Calculated properties

According to PBEsol, VMn (Pm-3m) has a shear modulus of 130 GPa and a Young's modulus of 335 GPa.
At the r2SCAN level, TiFe (Pm-3m) shows a shear modulus of 117 GPa and a Young's modulus of 295 GPa.